Simulation summary

MACE-MPA-0 (machine-learned potential) predicts that rhombohedral YCuSe2 (space group R-3m) (remark: without LO-TO splitting) has a highest optical phonon frequency at Γ of 300 1/cm. TASK gives trigonal ordered WS1.5Se0.5 (space group P3m1) a calculated band-gap energy of 1.16 eV. r2SCAN+rVV10 predicts that tetragonal PtAl4Sn (space group P4/mmm) (on the lattice of PtAl4Ge) has a calculated band-gap energy of 0.00 eV. PBEsol predicts that SrLa2AlC (space group P4/mmm) (on the lattice of SrLa2AlO) has a (ρλ)_c of 16.51 10⁻¹⁶ Ω m². MACE-MPA-0 (machine-learned potential) gives La2ZnSi (space group Pmc21) a polycrystalline shear modulus in the Voigt-Reuss-Hill approximation of 24.21 GPa, an E_VRH of 61.77 GPa, a Voigt-Reuss-Hill Poisson ratio ν_VRH of 0.276, a longitudinal sound speed in the polycrystalline material of 3.674 km s⁻¹, a transverse elastic wave velocity in the polycrystal of 2.044 km s⁻¹ and a θD from elastic constants of 227.0 K. r2SCAN predicts that CuSn4 (space group Ccce) (+1% uniaxial strain along [010]) (remark: without LO-TO splitting) has a highest optical phonon frequency at Γ of 148 1/cm. PBEsol predicts that RuO2 (space group P42/mnm) (+1.5% uniaxial strain along [100]) has a λep of 0.947 and an electronic mean free path at T = 300 K of 4.341 nm. LDA gives vulcanite CuTe (remark: doubtful) a N(E) within ~0.2 eV of EF of 0.326 states/eV per atom.